Simulation summary

Calculations on La (P6_3/mmc) with r2SCAN+rVV10 yield a calculated density of 6.14 g/cm^3, an atomization energy per atom of 4.25 eV atom⁻¹ and a density of states at the Fermi energy of 1.03 per eV per atom. Experiment gives La (hexagonal, P63/mmc) a cohesive energy of 4.47 eV per atom. Experiment gives La (α, P63/mmc) a density of 6.17 g/cm³ (300 K).